First-principles data

At the r2SCAN+rVV10 level, a full inhibitor layer of acetic acid (bound by AcOH → C2H3O2* + ½ H2) on bare Ru(0001) (1.57 nm² cell, 7.6 molecules per nm²) shows a work function Φ of 3.01 eV.
At the r2SCAN+rVV10 level, a pseudomorphic Au overlayer on Fe(100) (3-layer film) shows a work function Φ of 5.31 eV, a shortest distance between the first layer and substrate Fe atoms of 2.69 angstrom, an atoms-in-molecules (AIM) charge per atom of the first layer of -0.33 e, an absolute Hirshfeld spin moment per atom of the top layer of 0.02 Bohr magnetons and an E$_d$ − E$_F$ of the surface layer of -3.50 eV.
According to RPBE on rescaled r2SCAN geometries, a freestanding (100) thin film (t = 0.71 nm) of cubic cobalt disilicide (space group Fm$\bar{3}$m) (thickness 5 atomic layers, two Si-terminated surfaces, plus an ordered top-side N adlayer, areal density 7.1 at./nm²) (remark: this method missed its lab check on elements' work functions) has a (Φ$_{top}$ + Φ$_{bottom}$)/2 of 4.80 eV.
According to r2SCAN+rVV10, a pseudomorphic Mg overlayer on Ti(0001) (2-layer film) (remark: the slab's magnetism may be an artefact) has a work function Φ of 4.10 eV, a shortest distance between the first layer and substrate Ti atoms of 3.08 angstrom and an absolute Hirshfeld spin moment per atom of the top layer of 0.00 Bohr magnetons.
At the rev-vdW-DF2//r2SCAN+rVV10 level, NiSi(010) (Pnma, b < a and b < c) with 0.9 H atoms per nm² adsorbed on the clean surface (1.13 nm^2 surface supercell) (remark: the starting surface has a lower form) shows a work function Φ of 4.89 eV and a change in surface work function compared with the surface before modification of 0.02 eV.
According to rev-vdW-DF2, an adlayer of cod on Pt(111) (1.69 nm² cell, cod: 1,5-cyclooctadiene) has a work function of the adsorbate-covered surface at 3.0 per nm² of 4.54 eV and a mean net charge per adsorbate from Bader analysis, coverage 3.0 per nm² of 0.01 e.
At the PBEsol on rescaled r2SCAN geometries level, a freestanding (100) thin film (t = 0.63 nm) of cubic molybdenum (space group Im$\bar{3}$m) (4 atomic planes, ordered array of 10.1 Cl adatoms per nm² on the upper surface) (remark: this method missed its lab check on elements' work functions) shows a (Φ$_{top}$ + Φ$_{bottom}$)/2 of 4.37 eV.
At the rev-vdW-DF2 level, an adlayer of Al(CH3) on W(110) (1.14 nm² cell) (remark: a forced packing, past saturation) shows a work function of the adsorbate-covered surface at 11.4 per nm² of 4.57 eV, a mean net charge per adsorbate from Bader analysis, coverage 11.4 per nm² of 0.61 e, a work function of the adsorbate-covered surface at 12.3 per nm² of 4.20 eV and a mean net charge per adsorbate from Bader analysis, coverage 12.3 per nm² of 0.66 e.
According to r2SCAN+rVV10, a pseudomorphic Pt overlayer on Ta(100) (2-layer film) has a work function Φ of 5.01 eV, a shortest distance between the first layer and substrate Ta atoms of 2.63 angstrom, an atoms-in-molecules (AIM) charge per atom of the first layer of -0.91 e, an absolute Hirshfeld spin moment per atom of the top layer of 0.00 Bohr magnetons and an E$_d$ − E$_F$ of the surface layer of -1.87 eV.
According to PBEsol on rescaled r2SCAN geometries, an isolated [110] wire in vacuum, 1.52 nm in diameter, of cubic ruthenium monoaluminide (space group Pm$\bar{3}$m) (58 atoms per unit cell, composition Al$_{29}$Ru$_{29}$) (remark: this method missed its lab check on elements' work functions) has a work function of 4.42 eV.
At the rev-vdW-DF2 level, an adlayer of atomic Cl on Rh(211) (1.07 nm² cell) shows a work function of the adsorbate-covered surface at 0.9 per nm² of 5.37 eV, a mean net charge per adsorbate from Bader analysis, coverage 0.9 per nm² of -0.39 e, a work function of the adsorbate-covered surface at 3.7 per nm² of 5.69 eV, a mean net charge per adsorbate from Bader analysis, coverage 3.7 per nm² of -0.37 e, a work function of the adsorbate-covered surface at 5.6 per nm² of 5.68 eV and a mean net charge per adsorbate from Bader analysis, coverage 5.6 per nm² of -0.36 e.
According to RPBE on rescaled r2SCAN geometries, an isolated [100] wire in vacuum, 0.75 nm in diameter, of orthorhombic titanium disilicide (space group Fddd) (a < b < c setting, 15 atoms per wire unit cell, composition Ti$_5$Si$_{10}$) (remark: this method missed its lab check on elements' work functions; partly reconstructed from the ideal cut) has a work function of 4.27 eV.
At the rev-vdW-DF2//r2SCAN+rVV10 level, bare Cu(111) following nitrogen adsorption, 13.7 × 10¹⁴ cm⁻² N added (0.66 nm^2 surface supercell) (remark: a rebuilt layer, which a real surface needn't reach; r2SCAN+rVV10 missed its lab check on level shifts) shows a work function Φ of 5.19 eV and a change in surface work function compared with the surface before modification of 0.13 eV.
According to rev-vdW-DF2, the CO adlayer on the Si-terminated NbSi$_2$(10$\bar{1}$2) surface (cell cross-section 1.53 nm^2) has a work function of the adsorbate-covered surface at 0.7 per nm² of 5.03 eV, a mean net charge per adsorbate from Bader analysis, coverage 0.7 per nm² of -0.37 e, a work function of the adsorbate-covered surface at 2.0 per nm² of 5.17 eV, a mean net charge per adsorbate from Bader analysis, coverage 2.0 per nm² of -0.37 e, a work function of the adsorbate-covered surface at 3.9 per nm² of 5.33 eV and a mean net charge per adsorbate from Bader analysis, coverage 3.9 per nm² of -0.69 e.
At the r2SCAN+rVV10 level, a pseudomorphic Ta overlayer on Al(110) (3-layer film) shows a work function Φ of 3.98 eV, a shortest distance between the first layer and substrate Al atoms of 2.80 angstrom, an absolute Hirshfeld spin moment per atom of the top layer of 0.43 Bohr magnetons and an E$_d$ − E$_F$ of the surface layer of 0.93 eV.
According to rev-vdW-DF2, an adlayer of cod on Si-terminated IrSi(011) (axes b < a < c) (1.57 nm² cell, cod: 1,5-cyclooctadiene) (remark: a forced packing, past saturation) has a work function of the adsorbate-covered surface at 4.4 per nm² of 4.06 eV and a mean net charge per adsorbate from Bader analysis, coverage 4.4 per nm² of -0.70 e.